Q: What does r2SCAN give for Ca6Si2N (Fm-3m)?
A: The hull distance is 25 meV/atom, the cohesive energy is 3.60 eV atom⁻¹ and the calculated density is 2.33 g cm⁻³.

Q: What does r2SCAN give for a neutral Ta vacancy in Zr3Ta2C5 (R-3m) (Ta-rich)?
A: The unrelaxed formation energy E_f is 7.45 eV.

Task: estimate the r2SCAN result for CaRuIrGe2 (I-4m2, tetragonal).
Answer: V_zz at the Ru nucleus 2.73 ×10²¹ V/m²

Q: What does r2SCAN give for the 193Ir Mössbauer spectrum of Zr2IrGa8 (P4/mmm)?
A: The nuclear quadrupole splitting of Ir is 1.30 mm/s, the V_zz at the Ir nucleus is 8.44 ×10²¹ V/m² and the EFG asymmetry (Ir) is 0.00.

Task: estimate the r2SCAN+rVV10 result for Ca2NiIr (R3m).
Answer: V_zz at the Ir nucleus 8.98 ×10²¹ V/m² and EFG asymmetry (Ir) 0.00

Q: What does r2SCAN + SOC give for holes in Ni2W(CN)8 (I4/mcm) (remark: The undoped crystal's own electrons and holes change the coefficient by 10 μV/K or more up to 10¹⁸ per cm³ at 900 K, and the second set's often at heavier doping and lower temperature too. Those values hang on the gap, and on giving electrons and holes the same relaxation time. r2SCAN usually makes a gap too narrow)?
A: The Seebeck coefficient α for a doping density of 1e+21/cm³ at 600 K is 63 μV K⁻¹.

Q: What does r2SCAN shifted to the HSE06 gap give for Ag5CuF8 (I-4, tetragonal)?
A: The α_direct at λ = 589 nm is 52 per μm.

Task: estimate the r2SCAN result for BaLaCuO4 (I4mm, tetragonal).
Answer: rms thermal displacement of O atoms parallel to c at 298 K 0.095 angstrom and O RMS displacement ⊥ c at 298 K 0.091 angstrom

Task: estimate the r2SCAN + SOC result for SrMn2B6 (Immm, orthorhombic).
Answer: Mn orbital moment for magnetization along the b axis 0.010 μ_B and μ_orb of Mn (spins ∥ c) -0.003 μ_B

Q: What does r2SCAN+rVV10 with HSE06 band edges give for the NdOCl (001) (P4/nmm)/BiOF (001) (P4/nmm) interface (remark: 4f levels left out; this method missed its lab check)?
A: The CBM of NdOCl relative to BiOF is 2.69 eV.

Q: What does r2SCAN give for Ca2LaIr (Pnma, orthorhombic)?
A: The V_zz at the La nucleus is 3.80 ×10²¹ V/m² and the EFG asymmetry (La) is 0.09.

Q: What does r2SCAN+rVV10 give for SrHgGa2Cl8 (R-3, rhombohedral)?
A: The V_zz at the Hg nucleus is 0.61 ×10²¹ V/m², the EFG asymmetry (Hg) is 0.00, the absolute value of the nuclear quadrupole coupling constant of mercury is 5.75 MHz and the maximum mercury nuclear quadrupole resonance (NQR) frequency is 2.88 MHz.